Computed values

Formula; Symmetry; Functional; Remark; Formation energy [eV/atom]
AgAlCl4; C2/m; PBE+D3; doubtful: it includes the strain energy of another functional's geometry; -1.3
AlGaTeSe; P3m1; PET-OMat-S+D3(BJ) (machine-learned potential); -; -0.4
NiCo₂SiGe; P6̄m2; GGA-PBE; -; -0.3
MnFe₆; C2/m; BLYP; doubtful: it includes the strain energy of another functional's geometry; 0.1
NiCu₂; Fm3̄m; r²SCAN; doubtful: it includes the strain energy of another functional's geometry; 0.5
NbNiSi; F4̄3m; WC; doubtful: it includes the strain energy of another functional's geometry; -0.4
Ge₃C; P6̄m2; r²SCAN; doubtful: it includes the strain energy of another functional's geometry; 0.6
ordered Sn₀.₅Ge₀.₅Se₀.₅Te₀.₅; R3m; PET-OMAD-S (machine-learned potential); -; -0.3
SnSiO4; C2221; LDA; doubtful: it includes the strain energy of another functional's geometry; -2.2
Al₆P₃Sb₂As; Pm; TPSS; doubtful: it includes the strain energy of another functional's geometry; -0.4
TiFeSb4; I422; WC; doubtful: it includes the strain energy of another functional's geometry; -0.1
ScSi2NbTe8; Cm; PET-OMAD-S (machine-learned potential); -; -0.4